Simulation summary

Within PET-MAD-S 1.6 (machine-learned potential), Y4Sc [I4/m] is found to have a shear modulus (Hill average) of 15.55 GPa, a Young's modulus (Hill average) of 40.91 GPa, an elastic constant C11 of 53.21 GPa, an elastic constant C12 of 25.58 GPa, an elastic constant C13 of 31.86 GPa and an elastic constant C33 of 48.35 GPa.
ordered Sc$_{0.25}$Ga$_{0.25}$Al$_{0.5}$N [Pmm2] was studied in vdW-DF2, where its shear modulus (Hill average) equals 83.21 GPa, its Young's modulus (Hill average) equals 212.0 GPa, its Poisson's ratio (Hill average) equals 0.274, its longitudinal speed of sound in a polycrystal equals 8.408 km/s and its transverse speed of sound in a polycrystal equals 4.693 km/s.
CdGa$_2$O$_4$ [Imma] was studied in MACE-MPA-0 (machine-learned potential), where its shear modulus (Hill average) equals 60.62 GPa, its Young's modulus (Hill average) equals 161.4 GPa, its highest zone-centre vibration of the computed cell equals 637.4 cm⁻¹, its Poisson's ratio (Hill average) equals 0.332, its longitudinal speed of sound in a polycrystal equals 6.168 km/s and its transverse speed of sound in a polycrystal equals 3.097 km/s.
Within PET-OMat-S (machine-learned potential), LaN$_2$TaTe [P4mm] is found to have a shear modulus (Hill average) of 43.59 GPa, a Young's modulus (Hill average) of 115.0 GPa, an elastic constant C11 of 188.7 GPa, an elastic constant C12 of 79.88 GPa, an elastic constant C13 of 71.54 GPa and an elastic constant C33 of 140.5 GPa.
Al$_3$CoNiRu [P4mm] was studied in PET-OMat-S (machine-learned potential), where its shear modulus (Hill average) equals 94.96 GPa, its Young's modulus (Hill average) equals 240.3 GPa, its elastic constant C11 equals 249.3 GPa, its elastic constant C12 equals 133.8 GPa, its elastic constant C13 equals 119.9 GPa and its elastic constant C33 equals 293.8 GPa.
GeNNaO [Pmmn] was studied in MACE-MPA-0 (machine-learned potential), where its shear modulus (Hill average) equals 60.58 GPa, its Young's modulus (Hill average) equals 150.1 GPa, its Poisson's ratio (Hill average) equals 0.239, its longitudinal speed of sound in a polycrystal equals 6.096 km/s, its transverse speed of sound in a polycrystal equals 3.569 km/s and its elastic Debye temperature equals 530.3 K.
Within PET-OMAD-S (machine-learned potential), Ge$_2$Mg$_3$PtSi$_3$ [P$\bar{6}$2m] is found to have a shear modulus (Hill average) of 16.35 GPa, a Young's modulus (Hill average) of 45.95 GPa, an elastic constant C11 of 98.30 GPa, an elastic constant C12 of 79.40 GPa, an elastic constant C13 of 55.68 GPa and an elastic constant C33 of 152.6 GPa.
Within SevenNet-0 (machine-learned potential), Pt6InGe [P4/mmm] is found to have a shear modulus (Hill average) of 33.86 GPa, a Young's modulus (Hill average) of 96.63 GPa, an elastic constant C11 of 249.1 GPa, an elastic constant C12 of 212.3 GPa, an elastic constant C13 of 201.9 GPa and an elastic constant C33 of 252.7 GPa.
Ag2CuSbTe4 [I-42m] was studied in PET-OMAD-S (machine-learned potential), where its shear modulus (Hill average) equals 8.89 GPa, its Young's modulus (Hill average) equals 25.10 GPa, its elastic constant C11 equals 55.51 GPa, its elastic constant C12 equals 41.71 GPa, its elastic constant C13 equals 43.46 GPa and its elastic constant C33 equals 55.81 GPa.
Within MACE-MPA-0 (machine-learned potential), NbTa2W3 [P2/m] is found to have a shear modulus (Hill average) of 92.97 GPa, a Young's modulus (Hill average) of 252.1 GPa, a Poisson's ratio (Hill average) of 0.356, a longitudinal speed of sound in a polycrystal of 5.035 km/s, a transverse speed of sound in a polycrystal of 2.382 km/s and an elastic Debye temperature of 310.4 K.
Li2BaP2 [I4/mmm] was studied in PET-OMAD-S (machine-learned potential), where its shear modulus (Hill average) equals 46.27 GPa, its Young's modulus (Hill average) equals 102.1 GPa, its elastic constant C11 equals 123.1 GPa, its elastic constant C12 equals 5.39 GPa, its elastic constant C13 equals 11.87 GPa and its elastic constant C33 equals 85.54 GPa.
BaRaTe6 [P-4] was studied in GGA-PBEsol, where its shear modulus (Hill average) equals 21.19 GPa, its Young's modulus (Hill average) equals 52.48 GPa, its highest zone-centre vibration of the computed cell equals 145.5 cm⁻¹, its energy of mixing from RaTe3 and BaTe3 in the P-421m structure equals 0.296 meV/atom, its Poisson's ratio (Hill average) equals 0.238 and its longitudinal speed of sound in a polycrystal equals 2.981 km/s.
Within PET-MAD-S 1.6 (machine-learned potential), AlMg$_6$Si [P4/mmm] is found to have a shear modulus (Hill average) of 31.06 GPa, a Young's modulus (Hill average) of 76.92 GPa, an elastic constant C11 of 81.75 GPa, an elastic constant C12 of 35.05 GPa, an elastic constant C13 of 29.48 GPa and an elastic constant C33 of 89.31 GPa.
IrLaPSi [P4/nmm] was studied in MACE-MPA-0 (machine-learned potential), where its shear modulus (Hill average) equals 62.36 GPa, its Young's modulus (Hill average) equals 156.7 GPa, its elastic constant C11 equals 197.6 GPa, its elastic constant C12 equals 94.51 GPa, its elastic constant C13 equals 44.22 GPa and its elastic constant C33 equals 206.3 GPa.
AuRh$_2$Zr [P4/mmm] was studied in PET-OMat-S (machine-learned potential), where its shear modulus (Hill average) equals 90.59 GPa, its Young's modulus (Hill average) equals 233.8 GPa, its elastic constant C11 equals 270.9 GPa, its elastic constant C12 equals 143.2 GPa, its elastic constant C13 equals 141.8 GPa and its elastic constant C33 equals 275.2 GPa.
ordered In$_{0.5}$Ga$_{0.5}$Br$_3$ [C2] was studied in PET-MAD-S 1.6+D3(BJ) (machine-learned potential), where its shear modulus (Hill average) equals 10.03 GPa, its Young's modulus (Hill average) equals 25.22 GPa and its Poisson's ratio (Hill average) equals 0.258.
Within rVV10, La4Te3SeS2 [Pm] is found to have a shear modulus (Hill average) of 11.73 GPa, a Young's modulus (Hill average) of 30.86 GPa, a highest zone-centre vibration of the computed cell of 204.4 cm⁻¹, an energy of mixing from La2Te2S and La2Se2S in the R-3m structure of 2.956 meV/atom and a Poisson's ratio (Hill average) of 0.315.
Within Stillinger-Weber (force field), Cd$_6$SeTe$_5$ [P31m] is found to have a shear modulus (Hill average) of 21.39 GPa, a Young's modulus (Hill average) of 55.26 GPa, an elastic constant C11 of 74.19 GPa, an elastic constant C12 of 31.10 GPa, an elastic constant C13 of 27.49 GPa and an elastic constant C33 of 77.87 GPa.
ordered Na$_{0.25}$Li$_{0.75}$Cl$_{0.75}$Br$_{0.25}$ [Pm$\bar{3}$m] was studied in GGA-PBEsol, where its shear modulus (Hill average) equals 19.45 GPa, its Young's modulus (Hill average) equals 48.16 GPa, its elastic constant C11 equals 58.90 GPa, its elastic constant C12 equals 16.47 GPa, its elastic constant C44 equals 18.36 GPa and its highest zone-centre vibration of the computed cell equals 259.5 cm⁻¹.
Within PET-OMAD-S (machine-learned potential), HfLi$_2$Zn$_3$ [P4/mmm] is found to have a shear modulus (Hill average) of 28.93 GPa, a Young's modulus (Hill average) of 73.52 GPa, an elastic constant C11 of 69.10 GPa, an elastic constant C12 of 51.95 GPa, an elastic constant C13 of 44.11 GPa and an elastic constant C33 of 64.71 GPa.
Al$_2$As$_7$Ga$_3$In$_2$ [R3m] was studied in PET-MAD-S 1.6 (machine-learned potential), where its shear modulus (Hill average) equals 34.41 GPa, its Young's modulus (Hill average) equals 87.11 GPa, its elastic constant C11 equals 113.0 GPa, its elastic constant C12 equals 38.76 GPa, its elastic constant C13 equals 31.77 GPa and its elastic constant C33 equals 127.7 GPa.
Within PET-OMat-S (machine-learned potential), AuP$_2$Zr$_6$ [P$\bar{6}$2m] is found to have a shear modulus (Hill average) of 45.75 GPa, a Young's modulus (Hill average) of 122.5 GPa, an elastic constant C11 of 191.5 GPa, an elastic constant C12 of 98.57 GPa, an elastic constant C13 of 103.1 GPa and an elastic constant C33 of 150.7 GPa.
Within PET-MAD-S 1.6 (machine-learned potential), ordered Ga$_2$Se$_{2.5}$S$_{0.5}$ [Cm] is found to have a shear modulus (Hill average) of 15.11 GPa, a Young's modulus (Hill average) of 37.16 GPa, a highest zone-centre vibration of the computed cell of 339.1 cm⁻¹, an energy of mixing from Ga2S3 and Ga2Se3 in the Cm structure of 6.342 meV/atom, a Poisson's ratio (Hill average) of 0.229 and a longitudinal speed of sound in a polycrystal of 3.161 km/s.
Within SevenNet-0 (machine-learned potential), Mo$_3$Nb$_2$ [I4/mmm] is found to have a shear modulus (Hill average) of 36.19 GPa, a Young's modulus (Hill average) of 103.1 GPa, an elastic constant C11 of 282.9 GPa, an elastic constant C12 of 211.9 GPa, an elastic constant C13 of 195.8 GPa and an elastic constant C33 of 268.8 GPa.